Simulation summary

According to PBE+D3(BJ), hexagonal TaWSe4 (tantalum tungsten selenide) [P-6m2] has a lattice constant a of 3.364 Å and a lattice constant c of 12.54 Å. According to DFT (PBE), monoclinic TiSiN2O [Cm] has a volume of 13.3 Å³/atom.